[r²SCAN] tetragonal GaFe₁₅Ge₄ [P4/mmm, No. 123]: enthalpy of formation = -0.09 eV atom⁻¹
[r²SCAN] cubic sodium telluride [Fm3̄m, No. 225]: enthalpy of formation = -1.13 eV atom⁻¹ [observed: formation enthalpy = -84 kcal/mol, or -1.21 eV/atom (298 K)]
[r²SCAN] Ca8Ni [Fm-3m]: enthalpy of formation = -0.01 eV atom⁻¹
[r2SCAN+rVV10] monoclinic Sb₄As₂Se₃ [C2/m, No. 12]: enthalpy of formation = -0.09 eV atom⁻¹
[HSE06+D3] CsSb2S4 [P-1]: enthalpy of formation = -0.64 eV atom⁻¹
[r2SCANh] chalcopyrite CuBSe₂: enthalpy of formation = -0.23 eV atom⁻¹
[r²SCAN] monoclinic HgAg₂GeTe₂Se₂ [C2, No. 5]: enthalpy of formation = -0.18 eV atom⁻¹
[HSE] tetragonal Cu₂AgSbTe₄ [I4̄, No. 82]: enthalpy of formation = -0.14 eV atom⁻¹
[r²SCAN] Mg2ZnO3 [Immm]: enthalpy of formation = -2.52 eV atom⁻¹
[r²SCAN] hexagonal InLuO₃ [P6₃cm, No. 185]: enthalpy of formation = -2.82 eV atom⁻¹
[HSE] cubic C₅N₄ [I4̄3m, No. 217]: enthalpy of formation = 0.77 eV atom⁻¹
[r2SCAN+rVV10] AsTe [Fm-3m]: enthalpy of formation = 0.12 eV atom⁻¹